First-principles data

compound	symmetry	method	result
TaPd2Pt8	C2/m	DFT-r2SCAN	resistivity × MFP, worst axis 15.5 ×10⁻¹⁶ Ω m²
intermetallic AgZn₄Ga₅	C2/m	DFT-r2SCAN	resistivity × MFP, worst axis 12.2 ×10⁻¹⁶ Ω m²
intermetallic Ag₃Au₄Sn₂	P1̄	DFT-r2SCAN	resistivity × MFP, worst axis 17.0 ×10⁻¹⁶ Ω m²
Y₃O₂N	Pnma	DFT-r2SCAN	resistivity × MFP, worst axis 14.4 ×10⁻¹⁶ Ω m²
Ca2ZnIn8	P4/mmm	DFT-r2SCAN	resistivity × MFP, worst axis 14.5 ×10⁻¹⁶ Ω m²
Ni2AuSe3	P-3m1	DFT-r2SCAN	resistivity × MFP, worst axis 57.7 ×10⁻¹⁶ Ω m²
Hg₄CdF₁₂ (mercury cadmium fluoride)	I4/mmm	DFT-r2SCAN	resistivity × MFP, worst axis 47.4 ×10⁻¹⁶ Ω m²
Y₂Pt₃P (yttrium platinum phosphide)	Fmmm	DFT-r2SCAN	resistivity × MFP, worst axis 57.5 ×10⁻¹⁶ Ω m²
intermetallic Ni₄Cu	I4/m	DFT-r2SCAN	resistivity × MFP, worst axis 9.11 ×10⁻¹⁶ Ω m²; spin polarization of the current 75 %
iridium trioxide (IrO₃)	R3̄c	DFT-r2SCAN	resistivity × MFP, worst axis 16.4 ×10⁻¹⁶ Ω m²
intermetallic Cu₆InGa	Pmm2	DFT-r2SCAN	resistivity × MFP, worst axis 9.67 ×10⁻¹⁶ Ω m²
Mg₅Pt₄Ge (magnesium platinum germanide)	P4/mmm	DFT-r2SCAN	resistivity × MFP, worst axis 14.8 ×10⁻¹⁶ Ω m²